FeTi$_{4}$Si (P4/mcc)
functional: r²SCAN
plasma energy ħω_p: 1.63 eV
v$_{F}$,rms: 1.59 ×10⁵ m/s
resistivity–mean free path product (ρλ): 33.2 ×10⁻¹⁶ Ω m²
lowest Drude plasma frequency: 1.23 eV
ω$_{p}$,max: 2.22 eV
resistivity–mean free path product along the best axis: 21.1 ×10⁻¹⁶ Ω m²

ZnPt$_{2}$PdSc$_{2}$ (Ibam)
functional: r²SCAN
plasma energy ħω_p: 3.06 eV
v$_{F}$,rms: 3.62 ×10⁵ m/s
resistivity–mean free path product (ρλ): 20.5 ×10⁻¹⁶ Ω m²
lowest Drude plasma frequency: 2.39 eV
ω$_{p}$,max: 3.53 eV
resistivity–mean free path product along the best axis: 15.7 ×10⁻¹⁶ Ω m²

Hf2Rh2Ag (P4/mbm)
functional: r²SCAN
plasma energy ħω_p: 3.72 eV
v$_{F}$,rms: 3.80 ×10⁵ m/s
resistivity–mean free path product (ρλ): 14.9 ×10⁻¹⁶ Ω m²
lowest Drude plasma frequency: 2.95 eV
ω$_{p}$,max: 4.05 eV
resistivity–mean free path product along the best axis: 13.2 ×10⁻¹⁶ Ω m²

Sn$_{8}$Ag$_{3}$Sr$_{3}$ (C2/m)
functional: r²SCAN
plasma energy ħω_p: 3.52 eV
v$_{F}$,rms: 6.51 ×10⁵ m/s
resistivity–mean free path product (ρλ): 28.7 ×10⁻¹⁶ Ω m²
lowest Drude plasma frequency: 1.80 eV
ω$_{p}$,max: 4.21 eV
resistivity–mean free path product along the best axis: 20.2 ×10⁻¹⁶ Ω m²